1. double perovskite BiSmSr2O6: r²SCAN shifted to the HSE06 gap (remark: 4f levels left out) onset of direct absorption at 1 per μm 4.10 eV, calculated onset above band gap 0.44 eV, onset of direct absorption at 10 per μm 4.33 eV, direct absorption at 589 nm 0.00 per μm, efficiency of an ideal solar cell 0.5 μm thick by direct absorption 0.0 %
2. C7H13CoN6 in P21/m, no. 11: r²SCAN+rVV10 shifted to the HSE06 gap onset of direct absorption at 1 per μm 6.07 eV, calculated onset above band gap 0.04 eV, onset of direct absorption at 10 per μm 7.09 eV, direct absorption at 589 nm 0.00 per μm, efficiency of an ideal solar cell 0.5 μm thick by direct absorption 0.0 %
3. ZrMgBi2O6 in R3, no. 146: r²SCAN shifted to the HSE06 gap + spin-orbit coupling onset of direct absorption at 1 per μm 3.87 eV, calculated onset above band gap 0.06 eV, onset of direct absorption at 10 per μm 3.95 eV, direct absorption at 589 nm 0.00 per μm, efficiency of an ideal solar cell 0.5 μm thick by direct absorption 0.1 %
4. Nb3Ra2CsO10 in P4/mmm, no. 123: r²SCAN shifted to the HSE06 gap onset of direct absorption at 1 per μm 3.77 eV, calculated onset above band gap 0.90 eV, onset of direct absorption at 10 per μm 4.16 eV, direct absorption at 589 nm 0.00 per μm, efficiency of an ideal solar cell 0.5 μm thick by direct absorption 0.6 %
5. BeNa2SiO4 in P21/c, no. 14: r²SCAN shifted to the HSE06 gap onset of direct absorption at 1 per μm 6.96 eV, calculated onset above band gap 0.44 eV, onset of direct absorption at 10 per μm 7.79 eV, direct absorption at 589 nm 0.00 per μm, efficiency of an ideal solar cell 0.5 μm thick by direct absorption 0.0 %
6. CaTeF6 in C2/m, no. 12: r²SCAN shifted to the HSE06 gap + spin-orbit coupling onset of direct absorption at 1 per μm 5.41 eV, calculated onset above band gap 0.02 eV, onset of direct absorption at 10 per μm 5.47 eV, direct absorption at 589 nm 0.00 per μm, efficiency of an ideal solar cell 0.5 μm thick by direct absorption 0.0 %
7. Mg6CoMnO8 in P4/mmm: r²SCAN+U shifted to the HSE06 gap onset of direct absorption at 1 per μm 4.89 eV, calculated onset above band gap 1.28 eV, onset of direct absorption at 10 per μm 5.06 eV, direct absorption at 589 nm 0.00 per μm, efficiency of an ideal solar cell 0.5 μm thick by direct absorption 0.1 %
8. ZnMnTi2O6 in R3: r²SCAN+U shifted to the HSE06 gap onset of direct absorption at 1 per μm 3.43 eV, calculated onset above band gap 0.03 eV, onset of direct absorption at 10 per μm 3.65 eV, direct absorption at 589 nm 0.00 per μm, efficiency of an ideal solar cell 0.5 μm thick by direct absorption 1.5 %
9. ZnH2SBr2 in Cmc21, no. 36: r²SCAN+rVV10 shifted to the HSE06 gap onset of direct absorption at 1 per μm 4.24 eV, calculated onset above band gap 0.22 eV, onset of direct absorption at 10 per μm 4.63 eV, direct absorption at 589 nm 0.00 per μm, efficiency of an ideal solar cell 0.5 μm thick by direct absorption 0.0 %
10. Ac3CeRb3O8 in R-3m, no. 166: r²SCAN shifted to the HSE06 gap onset of direct absorption at 1 per μm 4.55 eV, calculated onset above band gap 0.37 eV, onset of direct absorption at 10 per μm 4.75 eV, direct absorption at 589 nm 0.00 per μm, efficiency of an ideal solar cell 0.5 μm thick by direct absorption 0.0 %
11. MnCaKBr5 in C2/c, no. 15: r²SCAN+U+rVV10 shifted to the HSE06 gap onset of direct absorption at 1 per μm 5.29 eV, calculated onset above band gap 0.08 eV, onset of direct absorption at 10 per μm 5.71 eV, direct absorption at 589 nm 0.00 per μm, efficiency of an ideal solar cell 0.5 μm thick by direct absorption 0.0 %
12. Rb2TcF6 in P-3m1: r²SCAN shifted to the HSE06 gap onset of direct absorption at 1 per μm 4.52 eV, calculated onset above band gap 0.06 eV, onset of direct absorption at 10 per μm 7.45 eV, direct absorption at 589 nm 0.00 per μm, efficiency of an ideal solar cell 0.5 μm thick by direct absorption 0.0 %
13. PdMgRbF6 in Imma, no. 74: r²SCAN shifted to the HSE06 gap onset of direct absorption at 1 per μm 2.95 eV, calculated onset above band gap 0.01 eV, onset of direct absorption at 10 per μm 3.30 eV, direct absorption at 589 nm 0.00 per μm, efficiency of an ideal solar cell 0.5 μm thick by direct absorption 2.8 %
14. Cs2Ge3Cl8 in C2/m, no. 12: r²SCAN+rVV10 shifted to the HSE06 gap onset of direct absorption at 1 per μm 3.99 eV, calculated onset above band gap 0.30 eV, onset of direct absorption at 10 per μm 4.39 eV, direct absorption at 589 nm 0.00 per μm, efficiency of an ideal solar cell 0.5 μm thick by direct absorption 0.2 %
15. Na3InCr2S6 in C2/m: r²SCAN shifted to the HSE06 gap onset of direct absorption at 1 per μm 2.89 eV, calculated onset above band gap 0.21 eV, onset of direct absorption at 10 per μm 3.10 eV, direct absorption at 589 nm 0.00 per μm, efficiency of an ideal solar cell 0.5 μm thick by direct absorption 5.4 %
16. C22H24O2 in P-1, no. 2: r²SCAN+rVV10 shifted to the HSE06 gap onset of direct absorption at 1 per μm 3.59 eV, calculated onset above band gap 0.29 eV, onset of direct absorption at 10 per μm 3.90 eV, direct absorption at 589 nm 0.00 per μm, efficiency of an ideal solar cell 0.5 μm thick by direct absorption 1.0 %